Within PBE0-D3(BJ)//ωB97X-D3(BJ), the gas-phase dissociative ionization e⁻ + Mg(NHMe)(NEtMe) → Mg(NEtMe) + NHMe⁺ (rearranged) + 2 e⁻ (remark: not checked against measurements) is found to have a thermochemical threshold energy at 0 K of 9.06 eV.